Simulation summary

According to Boltzmann equation in r2SCAN, ScBiO4 (space group P2/c, No. 13) has a r2SCAN coherence fraction κ_C/(κ_P + κ_C) at 300 K of 2.51 %, a max-to-min anisotropy ratio of the phonon thermal conductivity at 300 K from r²SCAN BTE calculations of 1.23, a κ_lat along the lowest-conductivity axis (T = 300 K, BTE, r²SCAN) of 10.10 W m⁻¹ K⁻¹, a mean phonon Γ/ω (r2SCAN, 300 K) of 1.3 % and an orientation-averaged phonon thermal conductivity at 300 K from r²SCAN Boltzmann transport calculations of 11.35 W m⁻¹ K⁻¹.